rhombohedral Al2Ga3InN6 (#146), (0001) biaxial strain, ε = +1.5% / HSE06@PBE / theoretical smallest direct gap 3.002 eV
tetragonal TiO2 (titanium dioxide) (#137), with the lattice vectors of ZrO2 / PBE / theoretical smallest direct gap 2.060 eV; vs measured: unstrained TiO2 (anatase, I41/amd): smallest direct gap = 3.5 eV